DFT results

- MnRuIr2 (I4/mmm): r²SCAN first-neighbor distance r(Ir–Ir) 2.69 angstrom, closest Mn–Ru contact distance 2.69 angstrom
- trigonal Hf₃CN₂ (#164): r²SCAN closest Hf–N contact distance 2.26 angstrom, closest Hf–C contact distance 2.27 angstrom
- monoclinic Ga₂Cu₂Ba₃ (#12): r²SCAN first-neighbor distance r(Ga–Ga) 2.48 angstrom, closest Cu–Ga contact distance 2.49 angstrom, closest Ba–Cu contact distance 3.16 angstrom
- triclinic Pd₄Sr₄O₁₁ (#1): r²SCAN closest Pd–O contact distance 2.00 angstrom, closest Sr–O contact distance 2.42 angstrom
- monoclinic C₁₆H₁₃ClO₂ (#4): r2SCAN+rVV10 closest C–H contact distance 1.08 angstrom, closest C–O contact distance 1.23 angstrom, first-neighbor distance r(C–C) 1.34 angstrom, closest C–Cl contact distance 1.74 angstrom
- tetragonal RhNi₄La₂Si₃ (#115): r²SCAN closest Ni–Si contact distance 2.33 angstrom, closest Ni–Rh contact distance 2.46 angstrom, closest La–Ni contact distance 3.05 angstrom
- orthorhombic ordered TiI₁.₅Cl₁.₅ (#38): r2SCAN+U+rVV10 closest Ti–Cl contact distance 2.45 angstrom, closest Ti–I contact distance 2.79 angstrom
- cubic Co₄ZnSe₈ (#216): r²SCAN closest Co–Se contact distance 2.35 angstrom, closest Zn–Se contact distance 2.40 angstrom
- orthorhombic AgRhLa (#63): r²SCAN first-neighbor distance r(Rh–Rh) 2.74 angstrom, closest La–Rh contact distance 2.86 angstrom, closest Rh–Ag contact distance 2.87 angstrom
- ZrTiZnIn (P4mm): r²SCAN closest Ti–Zn contact distance 2.78 angstrom, closest Zr–Zn contact distance 2.89 angstrom, first-neighbor distance r(In–In) 3.01 angstrom
- orthorhombic Sn₆Ag₆Ba (#71): r²SCAN first-neighbor distance r(Sn–Sn) 2.91 angstrom, closest Ag–Sn contact distance 2.94 angstrom, first-neighbor distance r(Ag–Ag) 2.97 angstrom, closest Ba–Sn contact distance 3.40 angstrom
- monoclinic RuNa₂Br₆ (#14): r2SCAN+rVV10 closest Ru–Br contact distance 2.48 angstrom, closest Na–Br contact distance 2.93 angstrom
- hexagonal GaCoHf (#189): r²SCAN closest Co–Ga contact distance 2.46 angstrom, closest Hf–Co contact distance 2.68 angstrom
- trigonal NiY₆Si₂S₁₄ (#143): r²SCAN closest Si–S contact distance 2.10 angstrom, closest Ni–S contact distance 2.49 angstrom, closest Y–S contact distance 2.69 angstrom
- orthorhombic Zn₄PtLa (#51): r²SCAN closest Pt–Zn contact distance 2.43 angstrom, first-neighbor distance r(Zn–Zn) 2.79 angstrom, closest La–Pt contact distance 2.89 angstrom
- monoclinic Fe₂Li₂Cl₇ (#12): r2SCAN+U+rVV10 closest Fe–Cl contact distance 2.24 angstrom, closest Li–Cl contact distance 2.54 angstrom
- tetragonal AlIr₂NbLa (#119): r²SCAN closest Ir–Al contact distance 2.59 angstrom, first-neighbor distance r(Ir–Ir) 2.59 angstrom, closest Nb–Ir contact distance 2.59 angstrom, closest La–Ir contact distance 3.26 angstrom
- monoclinic AlIn₂Au₅ (#8): r²SCAN closest Au–Al contact distance 2.54 angstrom, closest Au–In contact distance 2.83 angstrom
- tetragonal In₅CoTm (#123): r²SCAN closest Co–In contact distance 2.68 angstrom, first-neighbor distance r(In–In) 2.87 angstrom, closest Tm–In contact distance 3.20 angstrom
- orthorhombic K₂B₂Se₃O₁₀ (#62): r²SCAN closest B–O contact distance 1.42 angstrom, closest Se–O contact distance 1.64 angstrom, closest K–O contact distance 2.67 angstrom
- monoclinic SnRhY₂ (#11): r²SCAN closest Y–Rh contact distance 2.79 angstrom, closest Rh–Sn contact distance 2.80 angstrom
- monoclinic NiSiAsP₂ (#8): r²SCAN closest Ni–Si contact distance 2.25 angstrom, first-neighbor distance r(P–P) 2.25 angstrom, closest As–P contact distance 2.36 angstrom
- monoclinic Cu₂CaK₂Se₄ (#12): r2SCAN+rVV10 closest Cu–Se contact distance 2.39 angstrom, closest Ca–Se contact distance 2.87 angstrom, closest K–Se contact distance 3.29 angstrom
- orthorhombic Rh₂LaO₅ (#62): r²SCAN closest Rh–O contact distance 1.98 angstrom, closest La–O contact distance 2.38 angstrom